Computed values

Calculations on Zr4CdAlC2 (P-6m2) (+0.75% biaxial strain in the (0001) plane) with PBE yield a volume per atom of 18.1 Å³ per atom.

With PBE, we obtain for CuAl3 (C2/m, No. 12) a DOS near EF (about ±0.2 eV) of 0.346 states/eV per atom.

Calculations on BaHfNi4Al6 (P6/mmm, No. 191) ((0001)-plane biaxial strain: -1.2%) with PBEsol yield a volume per atom of 15.6 Å³ per atom.

With PBE, we obtain for HfZr2TiO8 (I-4) a harmonic mean of the directional hole effective masses of 1.620 m_0.